Computed values

We ran r2SCAN meta-GGA on a Zn atom (bonded to 4 O; 3.47 Å from the defect) at interstitial H (charge -1; as H on metal; nearest metals Zn at 1.7 Å, In at 1.9 Å, In at 3.4 Å, Zn at 3.5 Å and Ga at 3.5 Å) in low-density amorphous InGaZnO4 (4.75 g/cm³) (remark: such values missed their lab check; a learned potential made the glass; usually not the lowest form at this charge; includes a lasting rearrangement of the glass) and found that its ⁶⁷Zn NMR quadrupolar coupling parameter C_Q is 18.0 MHz and its η (EFG) is 0.36.